Computed values

Within HSE06, the (0 1 0) facet of MgLi2Br4 (Cmmm) (MgBr2-terminated, with Br beneath, from the bulk band edges) is found to have an E_vac − E_VBM of 7.60 eV.

The (0 0 1) facet of tetragonal AuCsI3 perovskite (terminated by a half-occupied layer of Cs, with I beneath, from the bulk band edges) was studied in HSE06, where its E_vac − E_VBM equals 5.03 eV.

The (100) surface of BaUTiO6 (P21/c) (ending in Ba over O, from the bulk band edges) was studied in r2SCAN, where its E_vac − E_VBM equals 5.61 eV.

Within r2SCAN+rVV10, the (1 0 0) facet of defect chalcopyrite zinc indium telluride (Te-terminated, with Te and ZnIn2 beneath, from the bulk band edges) is found to have an E_vac − E_VBM of 5.83 eV.

Within HSE06, the (0 0 1) facet of ScYS3 (Pnma) (terminated by 2 S, with S beneath, from the bulk band edges) is found to have an E_vac − E_VBM of 6.59 eV.

The (1 0 0) facet of MgSrSi2P4 (I-4) (P-terminated, with P and SrMgSi2 beneath, from the bulk band edges) was studied in r2SCAN, where its E_vac − E_VBM equals 5.61 eV.

Within HSE06, the (1 1 2) facet of In2AsP (P-4m2) (In2AsP-terminated, with In2AsP beneath, from the bulk band edges) is found to have an E_vac − E_VBM of 5.37 eV.

Within r2SCAN, the (0 0 1) facet of Na4OI2 (I4/mmm) (I-terminated, with Na beneath, from the bulk band edges) is found to have an E_vac − E_VBM of 4.75 eV.

The (1 0 -2) facet of Ti3HfO8 (P-1) (HfTiO6-terminated, with 2 Ti beneath, from the bulk band edges) was studied in HSE06, where its E_vac − E_VBM equals 7.60 eV.

Within HSE06, the (1 0 0) facet of AlCa3Sb3 (Pnma) (Sb-terminated, with Ca beneath, from the bulk band edges) is found to have an E_vac − E_VBM of 3.74 eV.

Within HSE06, the (0 1 0) facet of MnCu2SiSe4 (Pmn21) (terminated by 2 Se, with 2 Cu beneath, from the bulk band edges) is found to have an E_vac − E_VBM of 5.63 eV.

Within HSE06, the (0 1 0) facet of potassium monophosphide (P212121) (K-terminated, with P and K beneath, from the bulk band edges) is found to have an E_vac − E_VBM of 2.10 eV.

The (0 1 0) facet of Mg3Se2S (Cc) (Mg2SeS-terminated, with Mg2SeS beneath, from the bulk band edges) was studied in r2SCAN+rVV10, where its E_vac − E_VBM equals 6.60 eV.

Within r2SCAN, the (1 0 -1) facet of WSiO5 (C2/c) (terminated by a half-occupied layer of SiO, with O beneath, from the bulk band edges) is found to have an E_vac − E_VBM of 9.40 eV.

The (10-10) facet of Nb7TaLi8O24 (R3) (terminated by 4 O, with Li4Nb4O4 beneath, from the bulk band edges) was studied in HSE06, where its E_vac − E_VBM equals 9.08 eV.

The (131) surface of Ca6Se5S (C2/m) (ending in Ca6Se5S over Ca6Se5S, from the bulk band edges) was studied in r2SCAN+rVV10, where its E_vac − E_VBM equals 4.96 eV.

Within HSE06, the (11-20) facet of Cd4MgS5 (R3m) (Cd4MgS5-terminated, with Cd4MgS5 beneath, from the bulk band edges) is found to have an E_vac − E_VBM of 6.56 eV.

Within HSE06, the (10-10) facet of SnCuNd3S7 (P63) (S-terminated, with S and Nd beneath, from the bulk band edges) (remark: 4f levels left out) is found to have an E_vac − E_VBM of 6.13 eV.

Within HSE06, the (001) surface of SrGd2O4 (Pnma) (ending in O over O and Sr, from the bulk band edges) is found to have an E_vac − E_VBM of 6.21 eV.

The (0 0 1) facet of wurtzite-derived WZn3N4 (terminated by 3 N, with Zn3W beneath, from the bulk band edges) was studied in HSE06, where its E_vac − E_VBM equals 7.09 eV.

Within HSE06, the (1 0 0) facet of cotunnite-type calcium dihydride (H-terminated, with H and Ca beneath, from the bulk band edges) is found to have an E_vac − E_VBM of 5.89 eV.

Within r2SCAN, the (0 1 0) facet of zinc germanium dinitride (P21/c) (ZnGeN2-terminated, with ZnGeN2 beneath, from the bulk band edges) is found to have an E_vac − E_VBM of 6.10 eV.

The (0 1 0) facet of Ti8BaO16 (P-1) (terminated by a half-occupied layer of Ba, with 2 O beneath, from the bulk band edges) was studied in r2SCAN+U, where its E_vac − E_VBM equals 3.55 eV.

Within r2SCAN+rVV10, the (1 0 0) facet of ZrHfSe4 (C2/m) (terminated by 2 Se, with HfZr beneath, from the bulk band edges) is found to have an E_vac − E_VBM of 5.89 eV.